Sc6Se2S3 [C2/m], P substituting for S (site 2 of 2), 1 in 9 / MVS / density of states within about 0.4 eV of the Fermi level 0.482 states/eV per atom
Zr₄PtAg [P4/mmm, no. 123] / HISS / density of states within about 0.4 eV of the Fermi level 0.448 states/eV per atom
tricobalt tetraselenide [I4₁/amd, no. 141], Se-site P, 1/16 substitution / HSE (remark: doubtful: the cells may be in different spin or electronic states, so their differences needn't come from the stated change) / density of states within about 0.4 eV of the Fermi level 0.454 states/eV per atom
ScCu₈Sn₃ [P3m1, no. 156], neutral Cu vacancy (site 3 of 4), calculated in a cell of 36 atoms / r2SCAN+SOC / density of states within about 0.4 eV of the Fermi level 0.355 states/eV per atom
Ti₄AlSiN₂ [P6̄m2, no. 187], neutral Al vacancy, calculated in a cell of 32 atoms / HSE / density of states within about 0.4 eV of the Fermi level 0.404 states/eV per atom
GeSi₁₁C₂ [Cm, no. 8] / GGA-PBEsol / density of states within about 0.4 eV of the Fermi level 0.077 states/eV per atom
NiAs-type scandium monotelluride [P6₃/mmc, no. 194] / rSCAN / density of states within about 0.4 eV of the Fermi level 0.782 states/eV per atom
Si₈Ge₅Sn₃ [P1, no. 1], neutral Si vacancy (site 3 of 8), calculated in a cell of 32 atoms / HSE / density of states within about 0.4 eV of the Fermi level 0.139 states/eV per atom
La₆BiSe₅ [C2/m, no. 12], Se-site Te (site 1 of 3), 1/15 substitution / r²SCAN / density of states within about 0.4 eV of the Fermi level 0.576 states/eV per atom
Zr₆RhAl₂ [P6̄2m, no. 189], Al-site Ge, 1/6 substitution / GGA-PBEsol / density of states within about 0.4 eV of the Fermi level 0.983 states/eV per atom
CrFe₄Rh [F4̄3m, no. 216], neutral Fe-on-Rh antisite, calculated in a cell of 24 atoms / LDA (remark: doubtful) / density of states within about 0.4 eV of the Fermi level 1.182 states/eV per atom / spin polarisation near the Fermi level 8.26 % / net spin moment of the cell 21.34 μB / largest spin moment on one atom 2.468 μB
V₂MoIr [Fm3̄m, no. 225], vanadium-site Sn, 1/16 substitution / HSE / density of states within about 0.4 eV of the Fermi level 0.672 states/eV per atom